Simulation summary

Formula & Case & Functional & Remark & ⁶⁷Zn quadrupolar coupling constant C_Q [MHz] & Quadrupolar asymmetry parameter η$_{Q}$ \\
\hline
amorphous InGaZnO4 (cooled at 270 K/ps) & Zn atom (bonded to 4 O at 1.98 to 2.01 Å), defect-free, quenched sample 7 & DFT-r2SCAN & such values missed their lab check; a learned potential made the glass & -4.7 & 0.23 \\